Compound; Space group; System; Functional; Energy relative to the unstrained cell [meV/atom]; Uniaxial stress, positive in tension [GPa]
monoclinic scandium(III) sulfide (Sc2S3); C2/m; -2.25% strain along [010], no Poisson relaxation; PET-OMat-S (machine-learned potential); 4.355; -2.958